Task: estimate the PBE result for a sheet of CdF2 (+1% biaxial strain in its plane).
Answer: ionization energy 8.8 eV